1. beta-tungsten, (111)-oriented surface, 6.9 Å thick layer: GGA-PBEsol work function 4.5 eV; vs observed: W (Im-3m): work function = 4.6 eV ((111) face, clean substrate before CO adsorption)
2. beta-beryllium oxide, (001)-oriented surface, 6.7 Å thick layer: PBE+D3 electron affinity 1.6 eV; vs observed: BeO (P63mc): electron affinity = 1.5 eV
3. CoTiSi in Pnma, (010)-oriented surface, 3.7 Å thick layer: GGA-PBE density of states within about 0.2 eV of the Fermi level 0.886 states/eV per atom
4. ZnNaAs in P4/nmm, Cu substituting for Zn, substituted fraction x = 1/8: GGA-PBE (remark: doubtful: it includes the strain energy of another functional's geometry) substitution energy 0.4 eV